Computed values

Crystal  Case  Functional  Remark  Equilibrium charge state with EF = E_VBM of ZnO [e]  Lowest-energy charge state with the Fermi level at the ZnO CBM [e]
O vacancy in the interfacial region between an amorphous Al2O3 film and the ZnO(11-20) substrate  interface 2, 3.9 Å into ZnO, 4×Zn coordination  HISS  one site in one model; shallow levels aren't counted  2  0.00